Calculated properties

crystal & case & functional & remark & quadrupole coupling C_Q of ¹⁷O [MHz] & field-gradient asymmetry η \\
\hline
amorphous InGaZnO4 of low density (5.53 g/cm³) & O atom (bonded to 1 In, 1 Ga and 1 Zn; 2.66 Å from the defect) at an O vacancy (charge +2; the missing O was bonded to 2 Ga and 1 Zn; nearest metals Ga at 1.8 Å, Zn at 2.0 Å, Ga at 2.1 Å, Ga at 3.3 Å and Ga at 3.7 Å) & r²SCAN & such values missed their lab check; a learned potential made the glass & -4.83 & 0.72 \\